Calculated properties

formula & space group & case & theory & remark & net magnetic moment μ [μB per atom] \\
\hline
RuAgF6 & P-31c, trigonal & pressurized to 10 GPa & DFT-LDA & - & 0.38 \\
CoTi2Se4 & C2/m & - & r2SCAN meta-GGA & - & 0.16 \\
RuNi2Pt2Pd & P4/mmm, tetragonal & - & WC & - & 0.22 \\
YMn2Sn2 & I4/mmm, tetragonal & - & r²SCAN+SOC & not the ground state & 1.57 \\
NaRhF6 & R-3, rhombohedral & under biaxial strain of +1% in the (0001) plane & MVS & - & 0.25 \\
Sr2CuNiO3Se & P4/nmm, tetragonal & - & vdW-DF-C09 & - & 0.14 \\
TaFeTe2 & P3m1, trigonal & uud spin arrangement & PBEsol+SOC & - & 0.07 \\
Mn3CdO4 & R-3m, rhombohedral & - & PBEsol+SOC & - & 0.00 \\
FeNi6 & R-3m, rhombohedral & - & DFT (PBEsol) & - & 0.88 \\
Fe2Pd8Ir & C2/m, monoclinic & - & r2SCAN meta-GGA & - & 0.92 \\
ThCr2Si2-type SmCo2P2 & - & -1.6% [001] uniaxial strain & BEEF-vdW & - & 1.42 \\
Ca2MnBr6 & R-3, rhombohedral & - & PBEsol+U+SOC & - & 0.56 \\
AmO2 & Fm-3m & +2.25% biaxial strain in the (001) plane & DFT (PBEsol) & - & 1.67 \\
RuCoCuAl & P4mm, tetragonal & under +1.5% shear between [001] and [110] & DFT (PBEsol) & - & 0.40 \\
Mn2Ir4GaAl & P4/mmm & - & r²SCAN+rVV10 & - & 1.02 \\
Nb3MnO6 & P6322 & - & r2SCAN meta-GGA & - & 0.43 \\